DFT (r2SCAN) run on SnGaCo in F-43m finished: C44 = 44.71 GPa, Poisson's ratio (Voigt–Reuss–Hill average) = 0.332, aggregate compressional wave velocity V_P = 4.724 km s⁻¹, isotropic aggregate V_S = 2.368 km s⁻¹, Θ_D (elastic) = 307.9 K
hybrid DFT (HSE06) run on In3GaP3As in Pm, -0.75% biaxial strain in the (001) plane finished: theoretical E_g (direct) = 1.220 eV, E_strain = 1.243 meV atom⁻¹, ⟨σ_∥⟩ (tension positive) = -1.071 GPa